| Crystal | Space group | Case | Functional | Remark | Energy relative to the R3m order [meV/atom] |
|---|---|---|---|---|---|
| yttrium scandium nitride Y3Sc4N7 | R-3m, no. 166 | R-3m order with 29% unlike pairs | DFT (LDA) | doubtful: it includes the strain energy of another functional's geometry | -0.158 |